Simulation summary

FeO3Sc [R-3c]; DFT-PBEsol (remark: doubtful); atomic volume: 9 Å³ per atom